- monoclinic HfO₂, Ti–C complex (TiHf–CO), charge -2, on the O site with 4 Hf at 2.14 to 2.25 Å, atom: C with 1 Ti at 1.91 Å and 3 Hf at 2.17 to 2.21 Å, part of the defect: r²SCAN ΔSCF (remark: such values missed their lab check) C 1s core-level shift with respect to the carbon interstitial in the +4 charge state -11.89 eV, C 1s initial-state CLS vs. C_i (q = +4) -10.33 eV, final-state component of the C 1s CLS (vs. C_i with q = +4) -1.56 eV
- α-cristobalite SiO2(101) with 4.9 single silanols per nm², C atom (in a molecule with no bond to the surface; bonded to 3 H and C) of intact adsorbed HNEtMe, coverage 0.61 per nm²: r²SCAN ΔSCF on r²SCAN+rVV10 geometries (remark: not checked against measurements; at best metastable, as a reacted form is lower) core-level C 1s binding-energy shift (relative to C bonded to 3 H and C in gaseous HNEtMe) -0.24 eV, initial-state part of the C 1s shift (relative to C bonded to 3 H and C in gaseous HNEtMe) 0.55 eV, final-state (screening) part of the C 1s shift (relative to C bonded to 3 H and C in gaseous HNEtMe) -0.79 eV
- H/Ru(0001) (1 ML, fcc hollow), C atom (in a molecule with no bond to the surface; bonded to H and 2 C; one of 5 alike) of intact adsorbed aniline, coverage 0.99 per nm²: r²SCAN ΔSCF on r²SCAN+rVV10 geometries (remark: not checked against measurements) core-level C 1s binding-energy shift (relative to C bonded to H and 2 C in gaseous aniline, a mean over 5 such atoms, after adding the adsorbate-free surface's work function) -1.08 eV, initial-state part of the C 1s shift (relative to C bonded to H and 2 C in gaseous aniline, a mean over 5 such atoms, after adding the adsorbate-free surface's work function) 0.74 eV, final-state (screening) part of the C 1s shift (relative to C bonded to H and 2 C in gaseous aniline, a mean over 5 such atoms, after adding the adsorbate-free surface's work function) -1.82 eV
- bare monoclinic ZrO2(-111), C atom (in C2H5; bonded to 2 H and C, and to Zr of the surface; C-C 1.52 Å, C-surface Zr 2.27 Å) of the adsorbed product of the step ZnEt* → Zn* + Et* (earlier: ZnEt2 dissociates at its bond to Et), coverage 0.75 per nm²: r²SCAN ΔSCF on r²SCAN+rVV10 geometries (remark: not checked against measurements; the product may have lower forms) C 1s chemical shift with respect to C bonded to 3 H and C in diethylzinc vapor -2.78 eV, initial-state part of the C 1s shift (relative to C bonded to 3 H and C in gaseous ZnEt2) -0.73 eV, final-state (screening) part of the C 1s shift relative to C bonded to 3 H and C in gaseous ZnEt2 -2.05 eV